compound	space group	case	functional	strain normal to the (001) plane [%]
LaIrGe3	I4mm	-1% biaxial strain in the (001) plane	r2SCAN	0.836